DFT results

tungsten molybdenum silicide W2MoSi6 in Fmmm, point defect v(Si)× (next to 3 Mo, 5 Si and 2 W), 27-atom host supercell by PBEsol → avg. 1NN radial relaxation around the defect (+ outward, − inward) -0.006 Å, largest host-atom relaxation distance 0.125 Å
InGa2P2As in Cm, point defect v(As)×, 36-atom host supercell by r2SCAN → avg. 1NN radial relaxation around the defect (+ outward, − inward) -0.158 Å, largest host-atom relaxation distance 0.666 Å
NaPSe2 in C2/m, neutral Se vacancy (5-fold site), 32-atom cell by r2SCAN → avg. 1NN radial relaxation around the defect (+ outward, − inward) -0.971 Å, largest host-atom relaxation distance 1.043 Å
InAlAsSb in P3m1, point defect Sb(Al)×, 36-atom host supercell by LDA → avg. 1NN radial relaxation around the defect (+ outward, − inward) 0.230 Å, largest host-atom relaxation distance 0.313 Å
Pt3S2Se4 in P-3m1, point defect v(Se)× (site 1 of 2), 36-atom host supercell by PBE+D3(BJ) → avg. 1NN radial relaxation around the defect (+ outward, − inward) 0.011 Å, largest host-atom relaxation distance 0.059 Å
Pd6Si2Ge in P3, point defect v(Si)× (site 1 of 2), 27-atom host supercell by PBEsol → avg. 1NN radial relaxation around the defect (+ outward, − inward) 0.051 Å, largest host-atom relaxation distance 0.284 Å
In2AlNSb2 in P3m1, point defect v(Al)×, 24-atom host supercell by PBEsol → avg. 1NN radial relaxation around the defect (+ outward, − inward) 0.043 Å, largest host-atom relaxation distance 0.428 Å
NbSi3C4 in P3m1, point defect v(Si)× (site 1 of 3), 32-atom host supercell by r2SCAN → avg. 1NN radial relaxation around the defect (+ outward, − inward) 0.247 Å, largest host-atom relaxation distance 0.301 Å
Ta3Ge2Si4 in C2, neutral Ge-on-Ta antisite (10-fold site), 27-atom cell by PBE → avg. 1NN radial relaxation around the defect (+ outward, − inward) 0.045 Å, largest host-atom relaxation distance 0.170 Å
Sn4Ge3Si5 in Cm, point defect v(Ge)× (next to 3 Si and 1 Sn), 36-atom host supercell by PBEsol → avg. 1NN radial relaxation around the defect (+ outward, − inward) -0.630 Å, largest host-atom relaxation distance 2.299 Å
demicheleite-(Cl) (BiSCl) in Pnma, point defect v(S)×, 24-atom host supercell by PBE+D3(BJ) → avg. 1NN radial relaxation around the defect (+ outward, − inward) -0.211 Å, largest host-atom relaxation distance 0.494 Å
MnPd in P4/mmm, neutral Mn vacancy, 32-atom cell by PBEsol → avg. 1NN radial relaxation around the defect (+ outward, − inward) -0.018 Å, largest host-atom relaxation distance 0.021 Å
hexagonal InGaO3 in P6_3/mmc, point defect v(Ga)×, 30-atom host supercell by PBEsol → avg. 1NN radial relaxation around the defect (+ outward, − inward) 0.111 Å, largest host-atom relaxation distance 0.118 Å
Mg6S3SeTe2 in Pmm2, point defect v(Mg)× (site 5 of 6), 24-atom host supercell by PBEsol → avg. 1NN radial relaxation around the defect (+ outward, − inward) -0.014 Å, largest host-atom relaxation distance 0.252 Å
rock-salt InN in Fm-3m, neutral N vacancy, 32-atom cell by PBE → avg. 1NN radial relaxation around the defect (+ outward, − inward) 0.024 Å, largest host-atom relaxation distance 0.024 Å
magnesium tin antimonide Mg14SnSb in Amm2, point defect Sn(Mg)× (site 1 of 7), 32-atom host supercell by PBEsol → avg. 1NN radial relaxation around the defect (+ outward, − inward) 0.008 Å, largest host-atom relaxation distance 0.041 Å
Fe2CoNi intermetallic in P4/mmm, point defect Ni(Co)×, 32-atom host supercell by PBEsol → avg. 1NN radial relaxation around the defect (+ outward, − inward) 0.001 Å, largest host-atom relaxation distance 0.050 Å
HfNbS4 in P-3m1, neutral Hf-on-Nb antisite, 24-atom cell by r²SCAN+D3(BJ) → avg. 1NN radial relaxation around the defect (+ outward, − inward) 0.027 Å, largest host-atom relaxation distance 0.028 Å
rocksalt PbTe in Fm-3m, point defect v(Pb)×, 32-atom host supercell by PBE → avg. 1NN radial relaxation around the defect (+ outward, − inward) 0.027 Å, largest host-atom relaxation distance 0.042 Å
LaAuGe in P63mc, neutral La vacancy, 24-atom cell by PBE → avg. 1NN radial relaxation around the defect (+ outward, − inward) -0.039 Å, largest host-atom relaxation distance 0.139 Å
Heusler TiFe2Sn, point defect Sn(Ti)×, 32-atom host supercell by r2SCAN → avg. 1NN radial relaxation around the defect (+ outward, − inward) 0.016 Å, largest host-atom relaxation distance 0.041 Å
ordered PtGe0.25Si0.75 in Pm, point defect v(Pt)× (site 1 of 4), 32-atom host supercell by r2SCAN → avg. 1NN radial relaxation around the defect (+ outward, − inward) -0.110 Å, largest host-atom relaxation distance 0.221 Å
scandium niobium boride ScNbB2 in Pmn2_1, point defect v(Sc)×, 32-atom host supercell by PBE → avg. 1NN radial relaxation around the defect (+ outward, − inward) 0.050 Å, largest host-atom relaxation distance 0.124 Å
potassium zinc lanthanum hydride KZnLaH6 in P3m1, point defect v(H)× (site 2 of 2), 54-atom host supercell by PBEsol → avg. 1NN radial relaxation around the defect (+ outward, − inward) 0.072 Å, largest host-atom relaxation distance 0.087 Å
δ-Al3Ni2 in P-3m1, point defect v(Al)× (11-fold site), 30-atom host supercell by PBE → avg. 1NN radial relaxation around the defect (+ outward, − inward) -0.039 Å, largest host-atom relaxation distance 0.146 Å
gallium aluminum nitride GaAl2N3 in P3m1, point defect v(Al)× (site 2 of 2), 24-atom host supercell by PBEsol → avg. 1NN radial relaxation around the defect (+ outward, − inward) 0.236 Å, largest host-atom relaxation distance 0.251 Å
low cristobalite (SiO2), point defect v(O)×, 24-atom host supercell by PBE → avg. 1NN radial relaxation around the defect (+ outward, − inward) -0.304 Å, largest host-atom relaxation distance 0.783 Å
scandium indium aluminum nitride Sc2InAlN4 in P3m1, point defect Sc(Al)×, 32-atom host supercell by PBEsol → avg. 1NN radial relaxation around the defect (+ outward, − inward) 0.107 Å, largest host-atom relaxation distance 0.144 Å
Hf3Nb2CN4 in R-3m, point defect Nb(Hf)× (site 2 of 2), 40-atom host supercell by PBEsol → avg. 1NN radial relaxation around the defect (+ outward, − inward) 0.030 Å, largest host-atom relaxation distance 0.065 Å
ordered AlAs0.5Sb0.5 in R3m, point defect Sb(Al)× (next to 3 As and 1 Sb), 28-atom host supercell by r2SCAN → avg. 1NN radial relaxation around the defect (+ outward, − inward) 0.263 Å, largest host-atom relaxation distance 0.347 Å
tantalum oxide Ta2O5 in Cmmm, point defect v(O)× (site 2 of 3), 28-atom host supercell by PBE → avg. 1NN radial relaxation around the defect (+ outward, − inward) -0.018 Å, largest host-atom relaxation distance 0.125 Å
magnesium tin oxide MgSn3O4 in Pmm2, point defect v(Sn)× (site 1 of 2), 32-atom host supercell by r²SCAN+D3(BJ) → avg. 1NN radial relaxation around the defect (+ outward, − inward) 0.136 Å, largest host-atom relaxation distance 0.254 Å